{"formula": "a-SiO2 on (-201)-oriented β-Ga2O3", "case": "Ga atom (bonded to 4 O at 1.78 to 2.08 Å; 4.5 Å from the defect's centre; 1.2 Å into the β-Ga2O3 from the interface) at interstitial H (charge +1; 0.3 Å into the β-Ga2O3 from the interface) in a stack", "xc": "HSE", "remark": "one small model of the interface; a lower structure may be missing", "ground-state Ga partial charge from intrinsic atomic orbitals [e]": 1.16}